formula, symmetry, case, method, remark, result
the gas-phase dissociative electron attachment e⁻ + SeCl(NEt2) → SeCl + NEt2⁻, -, -, r2SCAN-D4//ωB97X-D3(BJ), not checked against measurements, thermodynamic threshold (T = 0 K) 1.57 eV
macedonite (PbTiO3), -, Ce_Ti, r2SCAN with HSE06 band edges, a charge may not be stable; not checked against measurements, ZPL position for hole capture by a center of charge -1 2.22 eV; lattice relaxation energy for hole capture by the -1 charge state 0.47 eV; mean phonon energy E_ph for capture of a hole by the -1 charge state 77 meV; lower-bound estimate of the Huang–Rhys parameter S for hole trapping in charge state -1 6.1; classical energy barrier for hole capture by multiphonon emission at charge -1 1.64 eV; free-to-bound emission linewidth at room temperature (hole capture in charge state -1) 0.47 eV
MoC, P-6m2, "dissolved Ta, rich limits set by the pure elements or spontaneous vacancies, ignoring other compounds", optB86b-vdW on r2SCAN geometries, the same calculation in r2SCAN missed its lab check, "Q (V_Mo mechanism, equilibrium, Mo-rich, from the most stable site) 8.99 eV; Q (V_Mo mechanism, equilibrium, C-rich, from the most stable site) 8.54 eV"
interstitial hydrogen in amorphous indium gallium oxide (In:Ga = 1:2), -, "180-atom cell, configuration 4", HSE06 + transition-state theory with r2SCAN prefactors, "a learned potential made the glass; the activation energy is too high, to judge by measurements", "log10 of the frequency factor D_0 for diffusion in cm²/s, charge +1, 100–400 °C -1.4"
o-HfO2, Pca2_1, Fe_i, HSE06, -, d_NN(Fe–O) at q = +5 1.79 Å; d_NN(Fe–O) at q = +4 1.80 Å; d_NN(Fe–O) at q = +3 1.83 Å; d_NN(Fe–O) at q = +2 1.86 Å; d_NN(Fe–O) at q = +1 1.92 Å; d_NN(Fe–O) at q = 0 1.90 Å
step from cyclo[C(CH)CCCHCH(O)]* and O* (initial state) to cyclo[C(CH)CCCCH(O)]* and OH* (final state) on the Ir(100) facet, -, -, RPBE//rev-vdW-DF2, -, E_a relative to separately adsorbed reactants 1.58 eV
one N atom on free-standing graphene with a Stone-Wales defect, -, at the saddle point for passage through the sheet, r2SCAN+rVV10, bonds of the sheet break open, distance to the membrane center plane 0.82 Å; N Bader charge -1.08 e; N magnetic moment integrated in the PAW sphere 0.15 Bohr magnetons; shortest distance between the guest N and the C atoms of the sheet 1.38 Å; greatest distance by which a membrane atom is displaced 1.26 Å; sheet deformation energy 5.36 eV
"surface reaction cyclo[CH(CH3)CH2CH2CH2CH2]* -> cyclo[C(CH3)CH2CH2CH2CH2]* + H* on the (110) face of D0₂₃ ZrAl3, Al-terminated", -, -, harmonic transition-state theory on RPBE//rev-vdW-DF2, -, "common logarithm of the rate constant of the back reaction in s⁻¹ per site, at 300 °C and unit coverages 3.4; log10 of the reactive sticking probability at 300 °C -19.5"